{"compound": "HfNi₂Sn", "space_group": "P6₃/mmc, no. 194", "method": "r²SCAN", "electrons per atom (filled shells, Sn 5p)": 3.1, "band centre from the Fermi level (filled shells, Sn 5p) [eV]": -3.81}
{"compound": "CSb₃Ti₅", "space_group": "P6₃/mcm, no. 193", "method": "r²SCAN", "reflectance (450 nm) [%]": 47, "reflectance (550 nm) [%]": 50, "reflectance (633 nm) [%]": 50, "reflectance (650 nm) [%]": 51}
{"compound": "CaCoO₈P₂Sr", "space_group": "P1̄, no. 2", "method": "r²SCAN+U shifted to the HSE06 gap", "onset of direct absorption at 1 per μm [eV]": 5.16, "calculated onset above band gap [eV]": 0.36, "onset of direct absorption at 10 per μm [eV]": 7.78, "direct absorption at 589 nm [per μm]": 0.00, "efficiency of an ideal solar cell 0.5 μm thick by direct absorption [%]": 0.0}
{"compound": "Bi₃Cs₂", "space_group": "Fmmm, no. 69", "method": "r²SCAN+rVV10", "states at the Fermi level [per eV per atom]": 0.050}
{"compound": "LiNaPo", "space_group": "P4/nmm, no. 129", "method": "r²SCAN+rVV10", "energy above hull [meV/atom]": 0.0, "cohesive energy [eV/atom]": 2.72, "density [g/cm³]": 4.97, "formation energy with spin-orbit coupling [eV/atom]": -0.912}
{"compound": "AgBr₄HgIn", "space_group": "C2/m, no. 12", "method": "r²SCAN+rVV10", "nearest neighbours (In–Br) [Å]": 2.50, "nearest neighbours (Ag–Hg) [Å]": 2.73}
{"compound": "CuAsSe2", "space_group": "Pna21", "method": "r²SCAN", "electron density of states mass [m_e]": 0.92, "effective density of conduction states at 300 K [per cm³]": 2.2e+19, "distance to the next conduction band [eV]": 0.74, "hole mass [m_e]": 0.99, "hole density of states mass [m_e]": 1.8, "effective density of valence states at 300 K [per cm³]": 5.9e+19}
{"compound": "C₃Ga₃Ti₄V₂", "space_group": "C2/c, no. 15", "method": "r²SCAN", "electrons per atom (filled shells, Ga 4p)": 2.3, "band centre from the Fermi level (filled shells, Ga 4p) [eV]": -2.90, "electrons per atom (filled shells, C 2p)": 3.3, "band centre from the Fermi level (filled shells, C 2p) [eV]": -3.92}
{"compound": "K3CoCl5", "space_group": "I4/mcm", "method": "r²SCAN+U+rVV10", "field gradient Vzz (Co) [×10²¹ V/m²]": -1.96, "field gradient's asymmetry (Co)": 0.00, "quadrupole coupling size (Co) [MHz]": 19.9, "highest NQR line (Co) [MHz]": 4.27}
{"compound": "CrP₂V", "space_group": "P3̄m1, no. 164", "method": "r²SCAN", "bulk modulus [GPa]": 119}
{"compound": "AgTaF₆ (silver hexafluorotantalate)", "space_group": "P4₂/mcm, no. 132", "method": "r²SCAN", "gap slope with pressure [meV/GPa]": -47.4, "calculated gap slope with log volume [eV]": 1.92, "calculated least direct gap slope with log volume [eV]": 1.89, "hydrostatic bulk modulus [GPa]": 40.5}
{"compound": "CsMgScTe₃", "space_group": "Cmcm, no. 63", "method": "r²SCAN+rVV10", "electrons per atom (filled shells, Cs 5p)": 6.0, "band centre from the valence band top (filled shells, Cs 5p) [eV]": -8.51, "electrons per atom (filled shells, Sc 3d)": 1.6, "band centre from the valence band top (filled shells, Sc 3d) [eV]": -1.91, "electrons per atom (filled shells, Te 5s)": 1.8, "band centre from the valence band top (filled shells, Te 5s) [eV]": -10.38}
{"compound": "Ba₂IrO₅", "space_group": "Pnma, no. 62", "method": "r²SCAN", "bulk modulus [GPa]": 90}
{"compound": "BaNi2Si2", "space_group": "P4/nmm", "method": "r²SCAN", "absorption of a small sphere in water (400 to 700 nm) [μm²/μm³]": 25, "absorption of a small sphere in water (700 to 1350 nm) [μm²/μm³]": 7.6}
{"compound": "AlGa₂In₂", "space_group": "P4/mbm, no. 127", "method": "r²SCAN", "electrons per atom (filled shells, Ga 4p)": 2.1, "band centre from the Fermi level (filled shells, Ga 4p) [eV]": -3.85, "electrons per atom (filled shells, Al 3p)": 1.8, "band centre from the Fermi level (filled shells, Al 3p) [eV]": -3.88}
{"compound": "O₆PuRa₂Zn", "space_group": "Fm3̄m, no. 225", "method": "r²SCAN shifted to the HSE06 gap", "refractive index at long wavelengths": 2.17, "electronic permittivity": 4.72, "refractive index at 589 nm": 2.25, "onset of direct absorption at 1 per μm [eV]": 2.75, "calculated onset above band gap [eV]": 0.07, "onset of direct absorption at 10 per μm [eV]": 3.99}